Simulation summary

| compound | symmetry | system | theory | remark | result |
|---|---|---|---|---|---|
| UPt2Sn | P63/mmc | - | DFT (r2SCAN) | - | D(E) averaged from about 0.4 eV below to about 0.4 eV above EF 0.904 states/eV per atom; near-EF spin polarization 32.46 %; maximum site-projected spin moment 2.013 μB |
| PdGeTe | No. 198 | Ge_Pd⁰, 24-atom host supercell | optB86b-vdW | - | D(E) averaged from about 0.4 eV below to about 0.4 eV above EF 0.369 states/eV per atom |
| Li3Ti4O8 | No. 12 | Hf_Ti (site 1 of 3), x_Hf = 25% | DFT-PBEsol | - | D(E) averaged from about 0.4 eV below to about 0.4 eV above EF 0.258 states/eV per atom |
| Sc3AsS2 | No. 71 | S_i⁰, 30-atom host supercell | rMS-RPBEl | - | D(E) averaged from about 0.4 eV below to about 0.4 eV above EF 0.413 states/eV per atom |
| Mo5B2P | No. 69 | Ga_B, substituted fraction x = 1/8 | DFT-PBEsol | - | D(E) averaged from about 0.4 eV below to about 0.4 eV above EF 0.656 states/eV per atom |
| Au6Cu3Ga2 | No. 2 | Au_Ga⁰, 33-atom host supercell | DFT (r2SCAN) | - | D(E) averaged from about 0.4 eV below to about 0.4 eV above EF 0.272 states/eV per atom |
| La3Zn8In3 | No. 12 | O_i⁰, 28-atom host supercell | DFT-PBEsol | - | D(E) averaged from about 0.4 eV below to about 0.4 eV above EF 0.460 states/eV per atom |
| Mg9GaSn2 | No. 123 | - | sX-LDA | - | D(E) averaged from about 0.4 eV below to about 0.4 eV above EF 0.355 states/eV per atom |
| V | Im-3m | - | DFT-PBEsol | - | D(E) averaged from about 0.4 eV below to about 0.4 eV above EF 1.629 states/eV per atom |
| IrAl2O6 | No. 136 | Al_Ir⁰, 36-atom host supercell | DFT-PBEsol | - | D(E) averaged from about 0.4 eV below to about 0.4 eV above EF 0.423 states/eV per atom |
| HfTiNi2Cu2Ga2 | No. 115 | Hf_Cu⁰, 32-atom host supercell | HISS | - | D(E) averaged from about 0.4 eV below to about 0.4 eV above EF 0.284 states/eV per atom |
| Au3Al2 | No. 62 | - | HSEsol | doubtful | D(E) averaged from about 0.4 eV below to about 0.4 eV above EF 0.186 states/eV per atom |